bare 4H-SiC(11-20), recoil ejection of C from the surface, kick along the outward normal to the C atom, which has 4 C-Si bonds to the surface and lies 1.56 Å below the highest atom, 1.07 nm² cell at 0 K, one trajectory after a recoil of 17.77 eV | r2SCAN molecular dynamics | rise of the C (at 37.7 fs): 3.56 Å | rise of the C (at 45.92 fs): 4.02 Å | rise of the C (at 58.26 fs): 4.54 Å | rise of the C (at 72.76 fs): 5.03 Å